Calculated properties

monoclinic Pb3Se2Te in #10 / HSEsol / calculated E_g 0.5 eV
tetragonal Zn3MgBa2Si4 in #115, K_Ba, substituted fraction x = 1/8 / r²SCAN+D4 (remark: doubtful) / electronic DOS in a window of about ±0.4 eV centered on the Fermi energy 0.240 states/eV per atom
orthorhombic GaB4As5 in #44 / PBEsol+D3(BJ) / directionally averaged hole effective mass (harmonic mean) 0.268 m_0
Co2Pt2Cu3 in C2/m, (001) surface, 11.9 Å film / r2SCAN / avg. NN distance r_NN 2.515 angstrom / slab thickness d between the centres of the outermost atoms 10.90 angstrom / shortest interatomic distance 2.471 angstrom
rhombohedral Ga2Ti5N3 in #166 / PBEsol / B_0 185 GPa
Heusler SnPd2Sc in #225 / r2SCAN / electronic DOS in a window of about ±0.4 eV centered on the Fermi energy 0.453 states/eV per atom
trigonal Al2TiSr2BaO9 in #164 / OFR2 (remark: doubtful: it includes the strain energy of another functional's geometry) / ΔH_mix relative to Sr3TiAl2O9 (P-3m1) and Ba3TiAl2O9 (P-3m1) 6.985 meV atom⁻¹
tetragonal BiCa4Te2I in #139 / LDA (remark: doubtful) / effective mass of electrons 0.32 m_0
monoclinic Pb11SnCu2Ni6 in #6 / r2SCAN / E_f 0.1 eV/atom
tetragonal Zn2CoMn(100) surface in #139, d_slab = 3.6 Å / LDA / magnetic moment 1.2 Bohr magnetons per atom
orthorhombic Bi4In8Se3S in #21 / HSE06 (remark: doubtful: the cell and its end members may not have kept one structure) / ΔH_mix relative to In2BiSe (I41/amd) and In2BiS (I41/amd) 1.487 meV atom⁻¹
rhombohedral Hg3MgS3Se(11-20) surface in #160, d_slab = 6.3 Å / r²SCAN+rVV10 (remark: doubtful: it includes the strain energy of another functional's geometry) / surface energy γ 0.4 J/m²
Ta6Nb2CN3 in P2/m, W substituting for Nb, 1 in 4 / rev-vdW-DF2 / electronic DOS in a window of about ±0.4 eV centered on the Fermi energy 0.410 states/eV per atom
trigonal Ni2Cu2ScLa in #164 / r2SCAN / E_f -0.3 eV/atom
trigonal SiGeBi2Te6 in #157 / LDA / E_f -0.1 eV/atom
cubic NiGdSb, Hf_Gd, substituted fraction x = 1/8 / HSE06 / calculated widest DOS gap near the Fermi level E_F 0.228 eV / calculated electronic gap between occupied and empty levels 0.000 eV / maximum local spin moment 6.921 μB